S3 Se1 W2 (Pm, monoclinic), sheet, 1-layer slab by r2SCAN+D3(BJ) => mean electron mass 0.31 m_e